First-principles data

- Zr2At3Cl3 (Amm2): r2SCAN+rVV10 formation energy per atom -1.4 eV/atom
- LiRa2IO6 (Fm-3m): r²SCAN formation energy per atom -1.9 eV/atom